Relaxed structures from a DFT study of these cases:
- C on O's site with added F near the interface of amorphous SiO2 on amorphous InGaZnO4
- C on O's site near the interface of amorphous SiO2 on amorphous InGaZnO4

They can include metastable forms and reference structures, such as a clean host or a free molecule. Learned potentials proposed many of the starting structures, and made any amorphous part.

A periodic cell (CFGa20In20O149Si35Zn20, net moment 1 μB), relaxed in r2SCAN:
246
Lattice="11 0 0 0 11 0 0 0 26.3236" pbc="T T T"
O 4.775 10.317 0.014
Si 9.323 10.092 0.116
O 7.632 9.99 0.177
O 9.778 0.564 0.436
O 6.731 1.908 0.419
O 1.548 7.498 0.523
Zn 8.854 2.161 0.619
O 4.651 3.771 0.575
Zn 0.46 5.793 0.59
Ga 6.282 0.171 0.732
O 2.181 2.525 0.718
O 2.133 10.457 0.803
In 5.415 5.815 0.942
O 9.556 6.039 0.996
O 6.666 7.477 1.152
O 9.998 9.047 1.186
In 8.647 7.573 1.933
Ga 0.901 8.712 1.925
Zn 2.989 3.905 1.98
In 1.897 1.017 2.18
O 9.034 3.253 2.191
O 1.068 4.753 2.192
O 6.028 10.782 2.485
O 4.303 5.416 2.68
Zn 4.601 9.383 2.731
O 2.69 8.466 2.849
Ga 10.691 3.63 2.857
O 10.925 7.484 3.102
O 0.714 10.249 3.139
O 5.989 2.852 3.169
O 0.433 2.013 3.274
O 3.489 10.946 3.328
O 3.126 2.56 3.442
Zn 7.845 2.478 3.464
Zn 3.644 6.991 3.745
O 8.15 8.562 3.693
Ga 5.555 4.522 3.792
O 7.02 5.639 3.9
Zn 0.766 5.918 3.948
Zn 7.357 10.286 3.887
In 5.018 1.216 4.009
O 8.513 0.817 4.216
Ga 2.225 9.867 4.161
O 5.122 8.203 4.261
O 10.389 4.52 4.495
In 10.612 0.637 4.629
In 9.951 8.234 4.81
O 2.407 6.144 4.942
Zn 6.826 7.401 4.888
Ga 2.534 2.239 5.163
In 8.449 4.932 5.319
O 6.096 10.873 5.273
O 1.729 0.591 5.388
O 4.755 4.603 5.451
O 7.275 3.179 5.584
O 2.629 9.047 5.721
O 8.599 6.958 5.842
O 10.573 9.888 5.805
O 4.235 1.914 5.912
Zn 4.995 9.304 5.967
O 0.195 7.041 6.082
O 10.065 1.838 6.26
O 1.858 3.568 6.303
Ga 3.146 5.004 6.289
In 7.984 1.294 6.383
Zn 10.841 3.556 6.474
Ga 1.889 7.559 6.524
Ga 5.625 3.515 6.72
O 6.207 7.941 6.941
O 9.445 4.781 7.231
In 1.893 10.539 7.254
O 3.047 6.433 7.435
Ga 9.975 6.643 7.458
O 8.092 10.54 7.508
Ga 4.49 0.956 7.612
O 6.117 1.836 7.595
O 4.229 10.139 7.573
O 6.546 4.905 7.689
Zn 9.973 9.956 7.664
O 3.98 3.918 7.901
Ga 7.504 8.834 7.89
O 2.732 1.258 8.207
O 1.573 8.663 8.19
Zn 5.644 6.604 8.347
O 9.218 8.157 8.25
Ga 2.366 3.036 8.403
O 8.463 2.237 8.478
O 0.258 0.061 8.57
Ga 7.928 4.036 8.588
O 0.526 3.272 8.718
O 0.409 6.203 8.71
Zn 10.265 1.685 9.042
Ga 6.782 1.467 9.377
In 2.316 6.975 9.394
O 4.361 7.611 9.506
Ga 10.803 4.747 9.585
O 6.829 9.056 9.611
O 5.001 0.718 9.671
O 8.976 5.038 9.729
In 4.756 9.606 9.684
Zn 4.801 4.082 9.82
O 6.58 3.276 9.97
Zn 0.896 9.589 9.965
O 3.067 3.039 10.228
O 6.309 6.129 10.421
O 3.482 5.546 10.624
O 2.854 10.065 10.723
O 7.566 0.624 10.835
In 3.113 1.092 10.875
In 8.346 9.57 10.936
O 10.314 10.218 10.92
O 9.831 2.246 11.106
Ga 8.03 5.982 11.05
O 1.401 7.958 11.094
O 0.448 4.936 11.316
Ga 4.803 6.7 11.326
Zn 2.294 4.257 11.517
O 9.013 7.454 11.579
In 7.742 2.47 11.836
Ga 10.634 0.765 11.893
O 1.301 1.507 11.958
O 4.77 8.437 12.077
C 8.194 4.546 12.336
In 0.152 6.891 12.364
Zn 10.272 3.821 12.462
O 5.783 2.631 12.674
In 2.718 8.925 12.694
O 3.619 1.083 12.945
O 7.582 9.448 12.899
O 4.576 5.666 13.158
O 2.179 6.865 13.412
O 2.453 4.155 13.454
Ga 5.774 9.119 13.546
O 9.938 10.988 13.473
Si 5.063 1.45 13.588
F 7.576 4.841 13.572
Zn 8.526 7.853 13.555
O 5.925 0.085 13.655
O 10.25 5.53 13.691
O 10.403 8.322 13.758
O 1.377 10.087 13.771
Zn 7.908 0.121 13.89
In 1.903 2.037 13.936
O 10.805 2.656 13.948
Si 3.086 5.619 13.899
O 8.221 2.011 14.088
Si 10.852 9.815 14.193
In 5.55 4.083 14.342
O 6.683 7.626 14.379
O 4.112 9.174 14.528
Si 9.524 2.501 14.948
O 4.806 2.268 14.95
Si 9.803 5.433 15.24
O 3.415 5.58 15.497
O 8.658 6.569 15.54
O 9.206 3.967 15.571
O 6.312 5.27 15.743
Si 7.012 6.687 15.683
O 10.395 9.953 15.761
O 1.989 2.035 15.934
Si 4.068 9.699 16.077
O 9.866 1.504 16.174
O 0.097 5.694 16.155
O 5.423 10.559 16.286
O 2.763 10.566 16.428
O 7.931 10.817 16.442
Si 9.553 10.995 16.66
O 6.624 7.485 17.033
Si 2.438 1.029 17.085
O 4.421 3.767 17.075
Si 3.588 5.135 17.059
O 4.174 8.494 17.139
Si 6.537 0.191 17.244
O 6.306 1.789 17.393
O 2.106 4.954 17.691
Si 0.593 5.533 17.669
Si 4.952 2.523 17.943
Si 5.245 7.544 17.888
O 3.753 1.447 17.962
O 4.451 6.146 17.984
O 1.263 0.905 18.192
O 9.909 10.772 18.21
O 0.586 7.028 18.297
O 10.588 4.583 18.514
O 6.502 10.547 18.73
Si 10.928 0.721 19.052
O 10.097 2.092 19.278
O 5.74 8.101 19.335
O 5.337 3.072 19.424
O 2.618 8.139 19.616
Si 1.174 7.413 19.738
Si 10.344 3.598 19.774
Si 5.889 9.627 19.908
O 4.364 9.996 20.338
O 3.122 4.012 20.442
O 0.295 0.063 20.472
O 0.184 8.428 20.513
O 1.364 6.053 20.579
O 0.656 3.543 20.703
Si 4.703 3.848 20.678
O 9.109 4.12 20.705
O 5.265 5.362 20.863
Si 3.353 8.857 20.877
Si 1.784 4.596 21.106
Si 0.627 9.755 21.347
O 6.752 9.789 21.254
O 4.073 7.681 21.749
O 2.201 9.614 21.723
O 4.964 3.01 22.034
Si 5.032 6.417 22.07
Si 8.825 3.973 22.293
O 6.504 6.962 22.404
O 7.539 3.042 22.544
O 1.937 4.739 22.699
O 10.842 9.84 22.734
Si 6.769 10.369 22.788
O 6.081 0.832 22.879
O 8.917 8.05 22.855
Si 6.11 2.431 23.01
O 10.161 3.424 23.014
O 8.552 5.419 23.035
O 8.347 10.618 23.11
Si 7.865 6.895 23.231
O 4.392 5.581 23.333
Si 9.449 9.486 23.426
O 6.109 9.352 23.831
Si 2.942 5.076 23.904
O 5.778 2.887 24.53
Si 10.579 3.446 24.586
O 2.381 6.357 24.737
O 0.755 2.365 24.818
O 2.992 3.707 24.783
O 7.578 6.934 24.835
O 9.709 9.428 25.009
O 3.004 0.937 25.107
O 2.839 9.094 25.073
O 10.913 4.941 25.171
O 9.148 3.174 25.342
Si 2.265 2.382 25.425
In 8.712 5.277 25.64
Si 2.758 7.591 25.723
In 6.193 8.47 25.653
Si 3.169 10.491 25.882
Si 5.954 3.224 26.103
O 4.31 7.302 26.213
O 6.885 4.563 26.317

A periodic cell (CFGa20In20O149Si35Zn20, charge +4, net moment 1 μB), relaxed in r2SCAN:
246
Lattice="11 0 0 0 11 0 0 0 26.3236" pbc="T T T"
O 4.75 10.196 0.126
Si 9.363 10.041 0.187
O 7.67 9.877 0.278
O 6.76 1.811 0.362
Zn 8.886 2.084 0.496
O 1.58 7.399 0.483
O 9.81 0.489 0.624
O 4.686 3.639 0.586
Zn 0.434 5.75 0.629
Ga 6.306 0.085 0.735
O 2.171 2.407 0.759
O 2.084 10.301 0.805
In 5.379 5.713 0.863
O 9.509 5.983 1.005
O 6.478 7.477 1.19
O 10.042 8.954 1.221
In 8.497 7.573 1.706
Ga 0.992 8.66 1.817
Zn 3.039 3.772 1.954
O 9.14 3.14 2.126
In 1.897 0.89 2.181
O 1.11 4.626 2.196
O 6.069 10.744 2.519
Zn 4.669 9.301 2.622
O 4.323 5.313 2.666
Ga 10.77 3.481 2.841
O 2.855 8.374 2.794
O 0.206 7.357 3.032
O 0.785 10.135 3.148
Zn 7.908 2.266 3.241
O 6.075 2.721 3.198
O 3.514 10.879 3.333
O 0.558 1.931 3.445
O 3.217 2.51 3.506
O 8.193 8.448 3.59
Ga 5.546 4.383 3.748
Zn 3.775 6.913 3.718
Zn 7.435 10.188 3.821
O 6.999 5.521 3.852
Zn 0.938 5.771 3.864
In 5.031 1.135 4.031
Ga 2.315 9.701 4.107
O 8.586 0.73 4.191
O 5.215 8.171 4.302
O 10.431 4.37 4.501
In 10.041 8.029 4.568
In 10.65 0.465 4.654
Zn 6.91 7.317 4.738
O 2.534 6.037 4.97
Ga 2.505 2.076 5.148
In 8.431 4.748 5.146
O 6.243 10.845 5.319
O 1.696 0.454 5.489
O 4.814 4.45 5.455
O 7.28 3.068 5.695
O 8.688 6.801 5.713
O 2.747 8.933 5.69
O 10.527 9.648 5.665
O 4.183 1.713 5.964
O 0.305 6.87 5.983
Zn 5.115 9.277 5.977
In 7.847 1.085 6.302
Zn 10.788 3.418 6.299
Ga 3.204 4.821 6.275
O 10.002 1.646 6.389
O 1.828 3.432 6.353
Ga 2.021 7.396 6.411
Ga 5.722 3.47 6.765
O 6.295 7.962 7.027
O 9.352 4.605 7.149
Ga 9.988 6.369 7.142
In 2.047 10.332 7.271
O 3.266 6.318 7.439
Zn 10.071 9.627 7.486
O 4.285 10.059 7.642
O 8.267 10.405 7.566
Ga 4.49 0.903 7.678
O 6.119 1.8 7.685
O 6.454 4.923 7.805
O 3.948 3.778 7.878
Zn 5.279 6.594 7.97
O 1.621 8.392 8.062
Ga 7.527 8.8 8.068
Ga 2.28 2.938 8.337
O 9.259 7.812 8.314
O 2.709 1.136 8.363
Zn 10.194 1.424 8.389
O 0.292 10.77 8.415
Ga 7.983 4.179 8.605
O 8.432 2.337 8.703
O 0.294 5.895 8.743
O 0.463 2.98 8.806
In 2.244 6.861 9.329
Ga 6.725 1.693 9.499
O 4.476 7.577 9.607
O 4.986 0.701 9.718
Zn 4.662 4.091 9.755
O 9.05 5.139 9.822
Ga 9.988 6.854 9.791
O 6.975 9.225 9.788
In 4.827 9.597 9.803
Ga 10.653 4.172 9.929
O 6.473 3.489 10.121
Zn 0.696 9.748 10.062
O 2.977 3.101 10.207
O 0.397 7.831 10.646
In 2.977 1.083 10.685
O 3.42 5.635 10.679
O 2.576 9.969 10.729
O 10.235 10.847 10.825
O 6.628 6.491 11.008
O 7.406 1.032 11.101
In 8.293 10.186 11.084
O 9.796 2.852 11.331
O 8.722 7.348 11.335
O 0.463 5.086 11.397
Ga 4.702 6.858 11.446
Zn 2.249 4.247 11.578
C 7.563 6.974 11.641
In 7.626 2.938 11.95
Ga 10.644 1.294 11.959
O 1.423 1.802 12.121
O 4.826 8.689 12.085
O 3.921 0.559 12.489
F 8.183 4.777 12.626
In 0.391 7.056 12.587
Zn 10.224 4.243 12.729
O 5.704 2.737 12.844
In 2.942 9.574 12.857
O 7.652 9.653 13
O 4.575 5.868 13.134
O 2.323 7.239 13.311
O 9.915 0.32 13.414
Si 4.934 1.392 13.43
O 2.383 4.487 13.524
O 10.363 8.655 13.499
Ga 5.821 9.316 13.639
O 10.237 5.878 13.805
O 1.344 10.394 13.829
Si 3.113 5.92 13.885
Zn 8.55 8.139 13.91
O 5.965 0.263 13.954
Zn 7.913 0.412 14.037
O 8.208 2.325 14.064
O 10.789 2.918 14.056
Si 10.798 10.117 14.109
In 1.856 2.342 14.173
O 4.026 2.228 14.523
In 5.199 4.04 14.485
O 6.629 7.836 14.459
O 4.125 9.348 14.612
Si 9.475 2.741 15.02
O 6.543 5.223 15.283
Si 9.773 5.672 15.351
O 3.475 5.843 15.48
O 9.178 4.209 15.636
Si 6.932 6.716 15.614
O 8.608 6.813 15.568
O 10.24 10.108 15.64
O 1.701 2.089 16.139
O 9.748 1.664 16.183
O 0.067 5.93 16.238
Si 4.018 9.772 16.207
O 5.395 10.545 16.476
O 2.744 10.687 16.529
O 7.881 10.938 16.454
Si 9.501 0.137 16.663
O 4.48 3.886 16.777
Si 3.542 5.231 17.017
O 6.447 7.273 17.023
O 4.06 8.462 17.131
Si 2.352 1.122 17.229
Si 6.517 0.29 17.322
O 6.236 1.896 17.253
O 2.07 4.883 17.544
Si 0.603 5.58 17.721
O 3.706 1.687 17.946
Si 4.945 2.694 17.855
Si 5.137 7.553 17.934
O 4.332 6.147 18.07
O 9.937 10.835 18.161
O 1.308 0.903 18.429
O 0.745 7.026 18.401
O 10.577 4.613 18.5
O 6.539 10.743 18.838
Si 10.879 0.745 19.143
O 5.375 3.372 19.243
O 10.036 2.123 19.281
O 5.751 8.226 19.265
O 2.72 8.141 19.743
Si 10.337 3.627 19.773
Si 1.283 7.402 19.867
Si 5.922 9.711 19.946
O 3.156 3.982 20.392
O 4.407 10.071 20.401
O 0.118 0.041 20.558
O 0.688 3.516 20.628
Si 4.745 3.97 20.614
O 0.262 8.408 20.601
O 9.151 4.201 20.733
O 1.451 6.03 20.69
O 5.196 5.51 20.85
Si 3.399 8.947 20.986
Si 1.825 4.522 21.109
O 6.808 9.747 21.282
Si 0.626 9.772 21.414
O 2.217 9.745 21.742
O 5.116 3.067 21.894
O 4.123 7.802 21.903
Si 5.014 6.468 22.144
Si 8.892 3.995 22.32
O 6.506 6.931 22.52
O 7.634 3.032 22.566
O 1.978 4.521 22.706
O 6.118 0.847 22.791
O 10.883 9.806 22.823
Si 6.805 10.382 22.798
Si 6.176 2.442 22.941
O 8.922 8.047 22.931
O 10.254 3.451 22.994
O 8.588 5.407 23.139
O 8.375 10.618 23.161
O 4.373 5.537 23.34
Si 7.885 6.887 23.312
Si 9.471 9.484 23.483
Si 2.938 4.979 23.901
O 6.099 9.429 23.877
O 5.783 2.857 24.471
Si 10.628 3.384 24.572
O 2.309 6.284 24.647
O 0.775 2.277 24.833
O 3 3.651 24.857
O 7.599 6.929 24.926
O 2.857 9.013 25.047
O 9.744 9.444 25.066
O 3.024 0.847 25.172
O 10.934 4.847 25.243
O 9.159 3.087 25.255
Si 2.278 2.299 25.451
In 8.735 5.185 25.608
Si 2.743 7.485 25.636
In 6.114 8.41 25.61
Si 3.159 10.38 25.897
Si 5.975 3.135 26.051
O 4.298 7.157 26.085
O 6.898 4.482 26.299

A periodic cell (CFGa20In20O149Si35Zn20, charge +2, net moment 1 μB), relaxed in r2SCAN:
246
Lattice="11 0 0 0 11 0 0 0 26.3236" pbc="T T T"
O 6.889 4.526 0.028
Si 9.34 10.056 0.15
O 4.736 10.253 0.11
O 7.644 9.925 0.213
O 6.734 1.859 0.368
O 9.787 0.519 0.529
Zn 8.866 2.12 0.51
O 1.565 7.436 0.488
O 4.65 3.701 0.58
Zn 0.43 5.773 0.622
Ga 6.294 0.126 0.725
O 2.156 2.443 0.735
O 2.082 10.348 0.798
In 5.378 5.767 0.908
O 9.513 6.004 0.999
O 6.526 7.504 1.185
O 10.011 8.998 1.213
In 8.537 7.577 1.782
Ga 0.994 8.682 1.849
Zn 3.029 3.811 1.957
O 9.128 3.171 2.129
In 1.923 0.93 2.184
O 1.111 4.666 2.187
O 6.09 10.769 2.503
Zn 4.673 9.327 2.636
O 4.328 5.342 2.688
Ga 10.767 3.515 2.835
O 2.821 8.404 2.804
O 0.15 7.376 3.019
O 0.791 10.167 3.138
O 6.076 2.761 3.178
Zn 7.913 2.298 3.28
O 3.539 10.896 3.315
O 0.535 1.946 3.391
O 3.211 2.518 3.484
O 8.203 8.477 3.638
Zn 3.767 6.952 3.734
Ga 5.565 4.418 3.77
Zn 7.434 10.212 3.839
O 7.017 5.554 3.876
Zn 0.926 5.812 3.893
In 5.056 1.161 4.024
Ga 2.316 9.758 4.129
O 8.602 0.746 4.192
O 5.225 8.198 4.251
O 10.444 4.396 4.493
In 10.672 0.496 4.649
In 10.06 8.082 4.61
Zn 6.908 7.338 4.813
O 2.551 6.053 4.969
Ga 2.561 2.113 5.165
In 8.442 4.756 5.183
O 6.236 10.866 5.305
O 1.759 0.473 5.442
O 4.839 4.472 5.473
O 7.28 3.064 5.676
O 8.729 6.804 5.711
O 2.799 8.949 5.685
O 10.679 9.676 5.68
Zn 5.094 9.297 5.949
O 4.239 1.754 5.962
O 0.345 6.89 5.966
In 7.884 1.117 6.323
Zn 10.847 3.449 6.302
O 1.877 3.457 6.339
Ga 3.227 4.847 6.288
O 10.06 1.676 6.359
Ga 2.052 7.424 6.44
Ga 5.742 3.476 6.793
O 6.309 7.923 6.906
Ga 10.023 6.376 7.124
O 9.402 4.604 7.157
In 2.074 10.364 7.259
O 3.291 6.332 7.447
O 8.311 10.355 7.393
Zn 10.129 9.659 7.499
O 4.318 10.084 7.635
Ga 4.515 0.923 7.693
O 6.149 1.78 7.721
O 6.527 4.926 7.795
O 4.008 3.784 7.906
Zn 5.336 6.587 7.989
Ga 7.54 8.791 7.952
O 1.677 8.427 8.081
O 9.308 7.854 8.224
O 2.754 1.145 8.351
Zn 10.261 1.457 8.368
Ga 2.361 2.943 8.399
O 0.349 10.814 8.423
O 8.486 2.288 8.636
Ga 8.017 4.152 8.682
O 0.327 5.957 8.697
O 0.524 3.022 8.767
In 2.354 6.901 9.386
Ga 6.8 1.621 9.521
O 4.526 7.578 9.595
O 6.908 9.298 9.603
O 4.99 0.714 9.819
Zn 4.772 4.059 9.805
Ga 10.818 4.369 9.762
O 9.129 5.155 9.842
Ga 9.996 6.959 9.758
In 4.806 9.605 9.79
O 6.622 3.469 10.069
Zn 0.761 9.716 10.059
O 3.043 3.067 10.255
O 0.53 7.772 10.642
O 3.664 5.577 10.672
O 10.154 10.63 10.732
In 3.011 1.076 10.812
O 2.636 9.969 10.817
O 8.771 7.612 11.043
O 7.561 0.935 11.06
O 6.775 6.66 11.094
In 8.227 9.957 11.059
O 0.632 5.009 11.325
O 9.715 2.812 11.455
Ga 4.867 6.84 11.477
Zn 2.49 4.292 11.635
Ga 10.433 1.12 11.784
C 7.759 7.075 11.76
O 1.211 1.594 11.951
In 7.651 2.877 11.963
O 4.822 8.669 12.114
O 5.581 2.614 12.491
In 0.393 6.926 12.578
Zn 10.766 3.941 12.72
O 3.538 0.833 12.941
In 2.878 9.394 12.916
F 7.346 4.648 13.01
O 7.612 9.536 13.011
O 4.608 5.903 13.205
O 9.845 0.159 13.338
O 2.317 7.256 13.346
Si 4.953 1.491 13.52
O 2.334 4.578 13.506
O 10.293 8.462 13.514
Zn 8.323 7.727 13.585
O 5.904 0.194 13.719
O 10.186 5.607 13.655
Ga 5.794 9.269 13.672
Zn 7.855 0.302 13.905
O 1.232 10.31 13.88
In 1.701 1.538 14.029
Si 3.127 5.919 13.953
O 8.181 2.198 14.066
O 10.851 2.679 14.137
Si 10.652 9.938 14.087
In 5.609 4.161 14.193
O 4.075 9.323 14.646
O 6.511 7.869 14.657
O 4.68 2.413 14.802
Si 9.468 2.606 15.001
Si 9.736 5.539 15.228
O 8.586 6.694 15.418
O 9.144 4.087 15.571
O 6.326 5.311 15.642
O 3.399 5.927 15.552
O 10.139 10.009 15.629
Si 6.939 6.758 15.759
O 1.987 1.955 15.941
O 0.012 5.848 16.143
O 9.735 1.565 16.2
Si 4.052 9.76 16.231
O 5.334 10.713 16.363
O 7.826 10.888 16.521
O 2.709 10.537 16.645
Si 9.441 0.044 16.668
O 4.356 3.877 16.973
Si 3.545 5.262 17.051
Si 2.417 1.061 17.193
O 6.684 7.335 17.237
O 4.288 8.511 17.193
Si 6.459 0.315 17.327
O 6.265 1.921 17.377
O 2.045 5.014 17.611
Si 0.538 5.601 17.654
Si 4.913 2.679 17.903
O 3.737 1.574 17.991
Si 5.275 7.532 18.019
O 4.396 6.179 18.082
O 9.943 10.784 18.162
O 1.241 1.035 18.291
O 0.557 7.065 18.337
O 10.539 4.604 18.452
O 6.412 10.662 18.805
Si 10.872 0.771 19.074
O 9.994 2.122 19.263
O 5.333 3.263 19.353
O 5.743 8.16 19.435
Si 10.303 3.632 19.732
O 2.591 8.148 19.682
Si 1.138 7.431 19.791
Si 5.849 9.699 19.982
O 3.112 4.082 20.412
O 4.319 10.034 20.407
O 0.202 0.091 20.487
O 0.142 8.453 20.547
O 0.646 3.538 20.611
O 1.301 6.066 20.631
Si 4.695 3.954 20.651
O 9.111 4.199 20.695
O 5.24 5.467 20.873
Si 3.305 8.895 20.943
Si 1.75 4.589 21.087
O 6.738 9.845 21.31
Si 0.567 9.794 21.366
O 4.023 7.734 21.84
O 2.14 9.67 21.751
O 4.987 3.072 21.974
Si 4.982 6.461 22.122
Si 8.832 4.012 22.278
O 7.555 3.068 22.52
O 6.446 6.995 22.516
O 1.902 4.631 22.688
O 10.782 9.889 22.75
Si 6.727 10.422 22.841
O 6.052 0.889 22.883
O 8.87 8.08 22.894
Si 6.11 2.487 22.973
O 10.183 3.464 22.979
O 8.536 5.437 23.069
O 8.295 10.642 23.224
O 4.342 5.55 23.331
Si 7.842 6.911 23.277
Si 9.414 9.511 23.467
Si 2.899 5.013 23.885
O 6.013 9.435 23.882
O 5.777 2.946 24.498
Si 10.579 3.42 24.554
O 2.31 6.309 24.677
O 0.731 2.316 24.816
O 2.961 3.664 24.806
O 7.579 6.94 24.893
O 2.846 9.041 25.049
O 9.736 9.423 25.04
O 2.985 0.875 25.139
O 10.9 4.888 25.21
O 9.118 3.133 25.258
Si 2.24 2.326 25.43
In 8.708 5.23 25.614
In 6.124 8.44 25.626
Si 2.74 7.521 25.656
Si 3.146 10.42 25.888
Si 5.956 3.193 26.082
O 4.294 7.205 26.119

A periodic cell (CFGa20In20O149Si35Zn20, charge +2, net moment 1 μB), relaxed in r2SCAN:
246
Lattice="11 0 0 0 11 0 0 0 26.3236" pbc="T T T"
O 6.874 4.52 0.013
Si 9.333 10.056 0.141
O 4.723 10.242 0.131
O 7.636 9.917 0.199
O 6.733 1.855 0.386
O 9.772 0.517 0.535
Zn 8.855 2.122 0.545
O 1.553 7.43 0.482
O 4.645 3.69 0.592
Zn 0.42 5.77 0.619
Ga 6.294 0.12 0.721
O 2.151 2.438 0.744
O 2.061 10.342 0.802
In 5.369 5.762 0.898
O 9.502 6.006 0.991
O 6.507 7.507 1.183
O 10.006 8.995 1.202
In 8.522 7.579 1.769
Ga 0.986 8.685 1.839
Zn 3.021 3.81 1.96
In 1.911 0.929 2.191
O 9.113 3.19 2.151
O 1.106 4.668 2.186
O 6.096 10.774 2.499
Zn 4.677 9.324 2.604
O 4.314 5.347 2.676
Ga 10.764 3.522 2.839
O 2.816 8.404 2.791
O 0.149 7.379 3.013
O 6.07 2.773 3.179
O 0.786 10.16 3.155
Zn 7.909 2.317 3.315
O 3.542 10.898 3.296
O 0.513 1.941 3.376
O 3.201 2.522 3.494
O 8.2 8.486 3.621
Zn 3.766 6.956 3.723
Ga 5.557 4.434 3.757
Zn 7.441 10.222 3.829
O 7.012 5.566 3.852
Zn 0.933 5.822 3.886
In 5.056 1.161 4.007
Ga 2.329 9.754 4.113
O 8.606 0.753 4.203
O 5.221 8.207 4.221
O 10.456 4.41 4.497
In 10.061 8.099 4.595
In 10.681 0.506 4.664
Zn 6.903 7.348 4.789
O 2.549 6.076 4.971
Ga 2.585 2.132 5.189
In 8.45 4.78 5.155
O 6.238 10.869 5.297
O 1.778 0.492 5.439
O 4.828 4.507 5.458
O 7.3 3.082 5.662
O 8.74 6.813 5.684
O 2.824 8.972 5.682
O 10.623 9.691 5.695
Zn 5.079 9.308 5.921
O 4.288 1.797 5.963
O 0.353 6.918 5.975
In 7.886 1.115 6.316
Zn 10.835 3.475 6.309
Ga 3.215 4.867 6.292
O 10.06 1.697 6.366
O 1.861 3.468 6.353
Ga 2.055 7.46 6.446
Ga 5.714 3.455 6.742
O 6.268 7.919 6.868
Ga 10.035 6.407 7.128
O 9.388 4.633 7.161
In 2.127 10.403 7.257
O 3.249 6.348 7.465
Zn 10.117 9.664 7.529
O 8.29 10.386 7.459
O 4.368 10.104 7.646
Ga 4.574 0.945 7.716
O 6.205 1.811 7.716
O 6.483 4.906 7.793
O 3.985 3.806 7.876
Ga 7.487 8.799 7.914
Zn 5.293 6.589 7.961
O 1.692 8.48 8.08
O 9.168 7.829 8.195
O 2.805 1.184 8.324
Zn 10.322 1.461 8.358
Ga 2.334 2.961 8.408
O 0.386 10.819 8.38
Ga 7.998 4.105 8.588
O 8.536 2.273 8.682
O 0.502 3.086 8.838
O 0.207 6.149 8.812
In 2.249 6.916 9.391
Ga 6.88 1.577 9.563
O 4.583 7.553 9.607
O 6.969 9.173 9.646
Zn 4.805 4.066 9.72
Ga 9.709 6.814 9.705
O 5.134 0.729 9.809
In 4.855 9.606 9.803
O 8.987 5.073 9.882
Zn 0.958 9.776 10.043
O 6.636 3.443 10.064
Ga 10.607 4.104 10.099
O 3.101 3.087 10.221
O 3.553 5.558 10.586
O 2.871 10.164 10.745
O 10.349 10.714 10.701
In 3.175 1.174 10.893
In 8.486 9.818 10.93
O 7.735 0.899 11.125
O 1.465 8.083 11.051
O 9.525 7.806 11.168
O 0.591 5.081 11.347
O 9.83 2.905 11.428
O 6.806 6.62 11.354
Ga 4.575 6.843 11.45
Zn 2.43 4.28 11.56
Ga 10.547 1.19 11.78
In 7.725 2.958 11.911
O 1.294 1.734 11.971
O 4.743 8.592 12.106
C 7.569 6.79 12.19
In 0.229 7.068 12.41
O 5.669 2.647 12.518
In 2.714 9.165 12.76
O 7.56 9.449 12.787
O 3.598 0.994 12.986
Zn 0.146 4.095 13.028
F 7.378 4.704 13.019
O 4.472 5.815 13.149
O 9.864 0.179 13.267
Zn 7.86 0.356 13.398
O 2.242 4.422 13.482
O 2.164 7.116 13.477
Si 5.04 1.527 13.555
Ga 5.731 9.287 13.617
O 5.944 0.178 13.658
O 10.199 5.702 13.676
Zn 8.47 7.989 13.728
O 10.346 8.536 13.674
O 1.277 10.373 13.802
O 8.19 2.216 13.941
In 1.792 1.566 14.043
Si 3.003 5.803 13.964
Si 10.708 10.047 14.113
O 10.839 2.63 14.167
In 5.624 4.183 14.204
O 4.003 9.351 14.541
O 6.552 7.935 14.601
O 4.843 2.41 14.875
Si 9.408 2.622 14.96
Si 9.71 5.58 15.226
O 9.075 4.125 15.474
O 3.372 5.737 15.533
O 8.578 6.752 15.457
O 6.294 5.396 15.609
O 10.224 10.183 15.646
Si 6.922 6.83 15.744
O 2.054 2.036 15.947
Si 3.995 9.76 16.14
O 9.554 1.65 16.23
O 10.984 5.792 16.17
O 5.313 10.664 16.316
O 2.676 10.576 16.572
O 7.812 10.782 16.601
Si 9.391 0.106 16.689
O 4.38 3.833 17.041
Si 3.519 5.182 17.071
O 4.177 8.49 17.1
Si 2.422 1.085 17.181
O 6.605 7.418 17.201
Si 6.427 0.25 17.315
O 6.268 1.861 17.39
O 2.018 4.947 17.633
Si 0.519 5.559 17.676
Si 4.933 2.617 17.945
O 3.745 1.523 18.018
O 4.344 6.176 18.046
Si 5.175 7.556 17.969
O 9.936 10.821 18.165
O 1.222 1.083 18.25
O 0.562 7.033 18.338
O 10.508 4.589 18.486
O 6.311 10.636 18.806
Si 10.883 0.779 19.073
O 9.987 2.108 19.315
O 5.35 3.193 19.4
O 5.618 8.159 19.404
O 2.574 8.143 19.696
Si 10.284 3.621 19.77
Si 1.127 7.414 19.794
Si 5.777 9.679 19.988
O 3.104 4.054 20.397
O 0.27 0.069 20.457
O 0.116 8.43 20.54
O 4.27 10.029 20.478
O 0.633 3.533 20.64
O 1.305 6.053 20.639
Si 4.683 3.917 20.666
O 9.089 4.188 20.727
O 5.225 5.432 20.883
Si 3.276 8.861 20.982
Si 1.754 4.575 21.089
O 6.701 9.799 21.299
Si 0.55 9.769 21.36
O 2.101 9.598 21.807
O 4.005 7.692 21.856
O 4.949 3.056 22.008
Si 4.979 6.43 22.13
Si 8.809 3.986 22.306
O 7.527 3.046 22.541
O 6.447 6.971 22.501
O 1.923 4.615 22.688
O 10.724 9.911 22.714
Si 6.679 10.388 22.827
O 6.016 0.861 22.864
O 8.865 8.056 22.901
Si 6.082 2.457 22.985
O 10.162 3.435 22.999
O 8.519 5.411 23.107
O 8.241 10.609 23.229
Si 7.829 6.893 23.285
O 4.357 5.53 23.358
Si 9.384 9.502 23.46
Si 2.903 5.003 23.894
O 5.955 9.41 23.871
O 5.755 2.898 24.516
Si 10.57 3.402 24.571
O 2.303 6.305 24.668
O 0.727 2.302 24.827
O 2.953 3.659 24.823
O 7.558 6.938 24.899
O 9.735 9.433 25.029
O 2.836 9.038 25.054
O 2.982 0.868 25.151
O 10.896 4.875 25.212
O 9.115 3.12 25.284
Si 2.235 2.319 25.44
In 8.699 5.22 25.611
In 6.104 8.433 25.621
Si 2.729 7.514 25.651
Si 3.134 10.412 25.897
Si 5.946 3.179 26.09
O 4.28 7.197 26.117
